First-principles data

With HSE06-D3(BJ)//r²SCAN+rVV10, we obtain for the reaction O-[C5H15N2Si]* + Ru(EtCp)2 → O-Ru(EtCp)* + [C5H15N2Si]EtCp (Ru(EtCp)2 = bis(ethylcyclopentadienyl)ruthenium) at a full inhibitor layer of tris(dimethylamino)(methyl)silane (bound by SiMe(NMe2)3 + H* → SiC5H15N2* + C2H7N; 1.4 per nm²) on amorphous SiO2 with 4.1 OH/nm² (1.45 nm² cell) (remark: not checked against measurements; from a constrained structure, not a true saddle; one patch of a glass that a learned potential made; the slab has a lower form) an ETS − E(separated reactants) of 4.18 eV and an activation energy from the adsorbed state of 5.14 eV.